| Formula | Case | Functional | Remark | Reaction energy E_rxn, non-interacting separate adsorbates [eV] |
|---|---|---|---|---|
| reaction H2* → 2 H* on Ru(0001) precovered with 1.9 dmbd per nm² | 1.59 nm² cell, dmbd: 2,3-dimethylbutadiene | optB88-vdW//rev-vdW-DF2 | not checked against measurements; an adsorbed state may be short-lived | -0.64 |
| CH3NH2* dissociation into CH3* and NH2* on Mo(111) | - | RPBE//rev-vdW-DF2 | not checked against measurements | -0.71 |